Task: estimate the DFT (LDA) result for Sn(Al) (site 2 of 2) in rhombohedral indium aluminum antimonide In₃Al₂Sb₅ [R3m] (1 in 8) (remark: doubtful: it includes the strain energy of another functional's geometry).
Answer: substitution energy 0.75 eV